formula & space group & method & calculated onset above band gap [eV] & onset of direct absorption at 10 per μm [eV] & direct absorption at 589 nm [per μm] & efficiency of an ideal solar cell 0.5 μm thick by direct absorption [%] \\
\hline
CaYbGe$_{2}$N$_{4}$ & I$\bar{4}$ & r2SCAN shifted to the HSE06 gap & 0.23 & 3.19 & 0.64 & 16.9 \\